DFT results

LDA (VWN) gives BaMnAs (space group P4/nmm) a magnetic moment of 0.60 Bohr magnetons per atom.
r2SCAN meta-GGA gives CoPt₂Al₅ (space group I4/mmm, #139) a crystal density of 8.594 g/cm^3, a mean nearest-neighbour distance of 2.556 Å, an a-axis lattice constant of 3.870 Å, a unit-cell edge length c of 15.07 Å and a mean Al-site bond distance (CN = 12) of 2.711 Å.
r2SCAN meta-GGA predicts that HfGeO₄ (space group Cmmm, #65) has an orientationally averaged effective hole mass (harmonic average) of 1.659 m_e.
r2SCAN meta-GGA predicts that ordered In₀.₇₅Al₀.₂₅P₀.₇₅As₀.₂₅ (space group Pmm2, #25) (on the lattice of Ga3AlP3As) has a mean nearest-neighbour distance of 2.360 Å and a mean In-site bond distance (CN = 4) of 2.418 Å.
DFT-LDA gives ordered Cu₂Al₀.₅In₀.₅S₃ (space group Cm, #8) (-2% uniaxial strain along [001]) a N(E) within ~0.4 eV of EF of 0.498 states/eV per atom.
r2SCAN meta-GGA gives TiMo3Se2Te6 (space group P3m1) a computed bandgap energy of 0.00 eV.
HSE06 hybrid DFT gives YFeIn5 (space group P4/mmm) a volume per atom of 23.3 Å^3/atom.
r2SCAN meta-GGA predicts that NbRuIrCu (space group Pmmm, #47) (+2.4% biaxial strain in the (001) plane) has a N(E) within ~0.2 eV of EF of 0.893 states/eV per atom, a mean Fermi velocity ⟨vF⟩ of 3.022 10⁵ m/s, an elastic strain energy of 16.72 meV atom⁻¹ and an average in-plane stress (tensile positive) of 7.901 GPa.
HSE06+D3 gives C₁₄H₁₈Ag₂Cl₄N₂ (space group C2/m, #12) (-3% biaxial strain in the (001) plane) a volume per atom of 11.0 Å^3/atom.
r2SCAN meta-GGA gives TaNi₆Cd (space group P4/mmm, #123) (-1% biaxial strain in the (001) plane) a lattice strain perpendicular to the (001) planes of 1.237 %.
MACE-MPA-0 (machine-learned potential) gives Y₂Ti₂Rh₃ (space group R3̄m, #166) (remark: without LO-TO splitting) a top zone-centre optical mode of 233 1/cm.
AM05 predicts that Sc5OsPd4 (space group P4/mmm) has a volume per atom of 17.1 Å^3/atom.
BLYP gives Cs₂NaMnH₆ (space group P3̄m1, #164) (spins parallel) a volume per atom of 20.9 Å^3/atom.
rev-vdW-DF2 gives WMo2S2Se4 (space group Cm) (-3.6% biaxial strain in the (001) plane) a computed bandgap energy of 0.82 eV.
r2SCAN+D3(BJ) predicts that ordered GaTe₀.₅S₀.₅ (space group P3̄m1, #164) (-1.6% uniaxial strain along [1-100]) has a volume per atom of 25.6 Å^3/atom.
r2SCAN meta-GGA predicts that ordered Cs₀.₇₅Na₀.₂₅Te (space group Immm, #71) (-0.8% uniaxial strain along [001]) has a volume per atom of 49.8 Å^3/atom.
MVS gives CrMo2Si2C5 (space group P3m1) a computed bandgap energy of 0.00 eV.
r2SCAN meta-GGA gives α-Ga₂O₃ (-2.4% biaxial strain in the (10-10) plane) an elastic strain energy of 14.58 meV atom⁻¹ and an average in-plane stress (tensile positive) of -10.03 GPa.
r2SCAN meta-GGA predicts that MnIr4Ge6 (space group I-42m) (on the lattice of MnCo4Ge6) has a C13 of 280.8 GPa, a C33 of 517.8 GPa, a C44 of 98.10 GPa, a largest on-site spin moment of 4.274 μB, a Poisson's ratio from the Hill-averaged bulk and shear moduli of 0.381 and a longitudinal wave velocity of the polycrystalline aggregate of 6.111 km s⁻¹.
DFT (PBEsol) predicts that VPO5 (space group C2/c) has a Voigt–Reuss–Hill shear modulus of 57.86 GPa, a Young's modulus (Voigt–Reuss–Hill average) of 139.5 GPa, a relative energy E_rel (reference: P4/nmm structure) of 41.99 meV atom⁻¹, a Poisson's ratio from the Hill-averaged bulk and shear moduli of 0.206 and a longitudinal wave velocity of the polycrystalline aggregate of 6.800 km s⁻¹.
HSE06+D3 gives Ga6TeSe2S3 (space group P3m1) a computed bandgap energy of 0.86 eV.
r2SCAN meta-GGA gives Sn4SSe3 (space group C2/m) (-0.8% uniaxial strain along [001]) a volume per atom of 26.5 Å^3/atom.
mBEEF predicts that WCu₇ (space group Fm3̄m, #225) has a volume per atom of 12.1 Å^3/atom.
SCAN predicts that W₂MoSe₆ (space group P6̄m2, #187) (-0.75% biaxial strain in the (0001) plane) has a computed direct band gap of 1.514 eV.